First-principles data

Within DFT-PBE, NiRu (R-3m) is found to have a volume of 12.5 Å³/atom.
Within SevenNet-l3i5 (machine-learned potential), ordered Mg₀.₃₇₅Zn₀.₆₂₅O (Pm) (ordered Pm structure with 46% unlike-atom pairs) is found to have a volume of 12.3 Å³/atom.
CuZnFe₄O₈ (R3m) was studied in PBE+U, where its volume equals 11.0 Å³/atom.
Within DFT-PBE, RbAlH₄ (I4̄m2) is found to have a volume of 18.0 Å³/atom.